silicon-doped Hf<sub>0.5</sub>Zr<sub>0.5</sub>O<sub>2</sub> in the polar Pca2_1 phase, Si on 6.25% of cation sites, mechanically free, single SQS configuration Hf<sub>15</sub>Zr<sub>15</sub>Si<sub>2</sub>O<sub>64</sub>, uniform polarization flip, spacer layers turn polar and polar layers turn into spacers / HSE06 on r²SCAN+rVV10 geometries (remark: not checked against measurements; may be too low, as this method's own top may lie elsewhere; another path to the same state is lower) / switching barrier: 12.2 meV per formula unit
wurtzite Ga<sub>0.75</sub>Sc<sub>0.25</sub>N with 12.5% Lu on the cation sublattice, zero external stress, single Ga<sub>30</sub>Sc<sub>12</sub>Lu<sub>6</sub>N<sub>48</sub> SQS cell, lowest-lying free (unconstrained) switching path found, 48-f.u. cell / r²SCAN+rVV10 (remark: not checked against measurements) / switching barrier: 72.8 meV per formula unit
titanium-doped Hf<sub>0.5</sub>Zr<sub>0.5</sub>O<sub>2</sub> in the polar Pca2_1 phase, Ti on 6.25% of cation sites, biaxially strained (+2%) (111) film, single Hf<sub>15</sub>Zr<sub>15</sub>Ti<sub>2</sub>O<sub>64</sub> SQS, coherent polarization reversal, O-crossing path through Pbcm (cation planes traversed) / PBEsol (remark: not checked against measurements) / switching barrier: 158.3 meV per formula unit / energy of the reversed state relative to the start, with the dopants left in place: 3.1 meV per formula unit / spontaneous polarization (half the charge switched along c): 73.2 μC/cm²
In,Nb-codoped polar orthorhombic ZrO<sub>2</sub> (Pca2₁) with 3.12% In and 3.12% Nb on the cation sites, cell relaxed to zero stress, single Zr<sub>30</sub>InNbO<sub>64</sub> SQS, all units switched together through Pbcm, oxygen penetrating the cation planes / HSE06 on r²SCAN+rVV10 geometries (remark: not checked against measurements) / switching barrier: 161.6 meV per formula unit
wurtzite GaN with 8.33% Lu on the cation sublattice, (0001) thin film, in-plane biaxial strain +2%, one Ga<sub>44</sub>Lu<sub>4</sub>N<sub>48</sub> quasirandom supercell, homogeneous ferroelectric switching along the path through the planar h-BN-like configuration / r2SCAN (remark: not checked against measurements) / switching barrier: 419.6 meV per formula unit / energy of the reversed state relative to the start, with the dopants left in place: 0.1 meV per formula unit / spontaneous polarization (half the charge switched along c): 120.3 μC/cm²
wurtzite-type AlN containing Ge at 18.8% of cation sites and charge-balancing cation vacancies at 6.25% of cation sites, zero external stress, single Al<sub>36</sub>Ge<sub>9</sub>N<sub>48</sub> SQS cell, lowest-lying free (unconstrained) switching path found, 48-f.u. cell / r2SCAN (remark: not checked against measurements) / switching barrier: 68.4 meV per formula unit
polar orthorhombic (Pca21) HfO2 with Ca on 3.12% of the cation sites and compensating vacancies on 1.56% of the O sites, (001) film at -3% biaxial strain, one quasi-random Hf31CaO63 cell, uniform polarization reversal through the tetragonal structure / r2SCAN (remark: not checked against measurements) / switching barrier: 75.2 meV per formula unit / energy of the reversed state relative to the start, with the dopants left in place: 23.7 meV per formula unit / spontaneous polarization (half the charge switched along c): 56.8 μC/cm²
polar orthorhombic (Pca21) HfO2 with Ce on 6.25% of the cation sites, with the dopants filling adjacent cation planes in turn, normal to the polar phase's c axis, stress-free, Hf30Ce2O64 cell, uniform polarization reversal with oxygen crossing the cation planes, through Pbcm / PBEsol (remark: not checked against measurements) / switching barrier: 164.8 meV per formula unit / energy of the reversed state relative to the start, with the dopants left in place: -0.1 meV per formula unit / spontaneous polarization (half the charge switched along c): 69.2 μC/cm²